Simulation summary

Rh(acac)(cod)/O3 thermal ALD process for Rh on Rh(100), doses: 10 Pa for 2 s then 100 Pa for 10 s, with 5 s purges, acac: acetylacetonate, cod: 1,5-cyclooctadiene
functional: a mean-field microkinetic model on r2SCAN+rVV10//rev-vdW-DF2 (worse than guessing on published processes)
remark: this model missed its lab check; the model has no sink for the precursor's carbon, so any that stays limits growth; saturation is unsure, as dense layers rebuild the surface; self-limited growth
net number of Rh atoms deposited per unit area per cycle at 200 °C: 1.4 atoms/nm²
net number of Rh atoms deposited per unit area per cycle at 300 °C: 1.4 atoms/nm²
net number of Rh atoms deposited per unit area per cycle at 400 °C: 1.2 atoms/nm²